Formula  System  Theory  Remark  Result
clean Rh(111) surface  gain peak (mostly the symmetric C-H stretch of CH3 bonded to Al and Rh) in the infrared difference spectrum (after less before, reacting groups only, field normal to the surface, 20 cm-1 line width) of the step AlMe3 → AlMe2* + Me*, A_cell = 1.0 nm²  r²SCAN+rVV10  not checked against measurements; the product may have lower forms  increase in I_IR per cell, reported as one line of the same peak amplitude 4.3 km/mol
Al₀.₇₅Sc₀.₂₅N:Hf,C (layered hexagonal, planarity enforced, Hf = 4.17% of cations, C = 4.17% of anions)  no applied stress, one SQS realization with cell contents Al₃₄Sc₁₂Hf₂C₂N₄₆  r²SCAN+rVV10  the same calculation in HSE06 missed its lab check  theoretical E_gap (counting any defect levels) 1.69 eV
aqueous cleavage of the Si-O bond of SiF-O at a corner of the cube Si8O12, whose other corners bear H (a cluster model of SiO2) by F⁻  associative attack at 1 molar etchant, with 3 more water molecules included explicitly  PBE0-D3(BJ)/SMD//B3LYP-D4  this method missed its lab check  Gibbs energy change ΔG for forming the prereaction complex from the separated reactants at 25 °C 37.4 kJ mol⁻¹; G_rel of the 1st TS (forming Si–F bond, 25 °C, zero at separated reactants) 47.5 kJ mol⁻¹; free energy of the adduct intermediate relative to the isolated reactants at 25 °C 25.8 kJ mol⁻¹; Gibbs free energy of TS2 (Si–O bond cleavage) relative to the separated reactants at 25 °C 71.4 kJ mol⁻¹; product-complex free energy at 25 °C, referenced to the free reactants 13.4 kJ mol⁻¹
indium gallium oxide (amorphous, 2 In per 1 Ga)  O atom (bonded to 3 In and 1 Ga; 3.84 Å from the defect) at an O vacancy holding two H (charge 0; as two H on metals; the missing O was bonded to 2 In and 2 Ga; nearest metals In at 1.9 Å, Ga at 2.1 Å, In at 2.1 Å, Ga at 2.9 Å and Ga at 3.4 Å)  HSE06 on r²SCAN geometries  such values missed their lab check; a learned potential made the glass; includes a lasting rearrangement of the glass  oxygen-17 quadrupolar coupling C_Q -2.65 MHz